Simulation summary

| compound | space group | theory | remark | result |
|---|---|---|---|---|
| LiCuMnGeO$_{4}$ | I$\bar{4}$ | r2SCAN+U | the magnetic order is undecided | max. atomic moment 4.06 Bohr magnetons; μ$_{0M}$ 0.00 T; energy gain of the FM state over the most stable alternative spin configuration 0.0 meV per magnetic atom |
| MgCr$_{3}$S$_{4}$ | C2/c | r2SCAN | - | max. atomic moment 3.36 Bohr magnetons; μ$_{0M}$ 0.00 T; energy gain of the FM state over the most stable alternative spin configuration -66.1 meV per magnetic atom |
| CsFe$_{12}$Si$_{16}$O$_{48}$ | P2 | r2SCAN+U+rVV10 | - | max. atomic moment 3.91 Bohr magnetons; μ$_{0M}$ 0.01 T; energy gain of the FM state over the most stable alternative spin configuration -38 meV per magnetic atom |
| La$_{4}$Fe$_{6}$O$_{15}$ | Cm | HSE06 | - | max. atomic moment 3.81 Bohr magnetons; μ$_{0M}$ 0.00 T; energy gain of the FM state over the most stable alternative spin configuration -134 meV per magnetic atom |
| CoRh3O6 | C2/m | r2SCAN+U | - | max. atomic moment 2.60 Bohr magnetons; μ$_{0M}$ 0.40 T; Fermi-level spin polarization magnitude 78 %; energy gain of the FM state over the most stable alternative spin configuration 14 meV per magnetic atom |
| LaCoGe | P4/nmm | r2SCAN | - | max. atomic moment 1.48 Bohr magnetons; μ$_{0M}$ 0.00 T; Fermi-level spin polarization magnitude 0.00 %; energy gain of the FM state over the most stable alternative spin configuration -33.6 meV per magnetic atom |
| GdVO4 | I41/amd | r2SCAN | - | max. atomic moment 6.88 Bohr magnetons; μ$_{0M}$ 0.00 T; energy gain of the FM state over the most stable alternative spin configuration -1 meV per magnetic atom |
| Li$_{2}$MgFe$_{2}$O$_{5}$ | R$\bar{3}$m | r2SCAN+U | the magnetic order is undecided | max. atomic moment 3.84 Bohr magnetons; μ$_{0M}$ 0.04 T; Fermi-level spin polarization magnitude 44 %; energy gain of the FM state over the most stable alternative spin configuration -114.1 meV per magnetic atom |
| InGeRuO$_{6}$ | P$\bar{3}$1c | r2SCAN | - | max. atomic moment 1.51 Bohr magnetons; μ$_{0M}$ 0.00 T; energy gain of the FM state over the most stable alternative spin configuration -51 meV per magnetic atom |
| Fe2VO5 | C2/c | r2SCAN+U | - | max. atomic moment 3.86 Bohr magnetons; μ$_{0M}$ 0.00 T; energy gain of the FM state over the most stable alternative spin configuration -101 meV per magnetic atom |
| Sr$_{2}$Co$_{2}$ScN$_{3}$ | P2/m | r2SCAN | - | max. atomic moment 1.34 Bohr magnetons; μ$_{0M}$ 0.00 T; Fermi-level spin polarization magnitude 0.00 %; energy gain of the FM state over the most stable alternative spin configuration -301 meV per magnetic atom |
| CuVMoI$_{6}$ | Fdd2 | r2SCAN+U+rVV10 | - | max. atomic moment 2.61 Bohr magnetons; μ$_{0M}$ 0.00 T; energy gain of the FM state over the most stable alternative spin configuration -61 meV per magnetic atom |
| YPtTiTe5 | Cmc21 | r2SCAN+rVV10 | - | max. atomic moment 0.64 Bohr magnetons; μ$_{0M}$ 0.00 T; Fermi-level spin polarization magnitude 0.00 %; energy gain of the FM state over the most stable alternative spin configuration -7 meV per magnetic atom |
| NaAg$_{2}$Cu$_{2}$Fe$_{5}$Se$_{10}$ | P2 | r2SCAN | - | max. atomic moment 3.33 Bohr magnetons; μ$_{0M}$ 0.00 T; energy gain of the FM state over the most stable alternative spin configuration -399 meV per magnetic atom |
| La$_{2}$ZnNiS$_{6}$ | Pc | r2SCAN+rVV10 | - | max. atomic moment 0.70 Bohr magnetons; μ$_{0M}$ 0.00 T; Fermi-level spin polarization magnitude 0.00 % |
| NbWCo$_{2}$ | C2/m | r2SCAN | - | max. atomic moment 1.87 Bohr magnetons; μ$_{0M}$ 0.00 T; Fermi-level spin polarization magnitude 0.00 %; energy gain of the FM state over the most stable alternative spin configuration -4 meV per magnetic atom |